1. monoclinic In2Se5 in #9: r2SCAN+rVV10 net moment 0.00 μB/atom
2. Hg3ZnS4 in I-42m: r2SCAN+rVV10 net moment 0.00 μB/atom
3. orthorhombic Ba7In3O2 in #65: r²SCAN (remark: the magnetic order is undecided) net moment 0.05 μB/atom
4. La16CdNi7Ir8O48 in P-1: r2SCAN+U (remark: the magnetic order is undecided) net moment 0.00 μB/atom
5. cubic La31Cr in #221: r²SCAN net moment 0.00 μB/atom
6. triclinic Li3AuNb8O22 in #1: r2SCANh net moment 0.00 μB/atom
7. tetragonal Ba8Bi5S in #82: r²SCAN net moment 0.00 μB/atom
8. orthorhombic La3CuGe3 in #44: r²SCAN net moment 0.00 μB/atom
9. Hg3ZnTe4 in I-42m: r2SCANh net moment 0.00 μB/atom
10. orthorhombic La3SiN in #62: r²SCAN net moment 0.14 μB/atom
11. monoclinic BeGeAsP in #9: r²SCAN net moment 0.00 μB/atom
12. cubic perovskite SrCrO3 in Pm-3m: r²SCAN net moment 0.00 μB/atom
13. orthorhombic Ti2CuN in #63: r²SCAN net moment 0.00 μB/atom
14. cubic scandium monotelluride in #225: r²SCAN net moment 0.00 μB/atom
15. orthorhombic TiMoSi in #62: r²SCAN net moment 0.00 μB/atom
16. cubic Ag3GeO4 in #218: r²SCAN net moment 0.12 μB/atom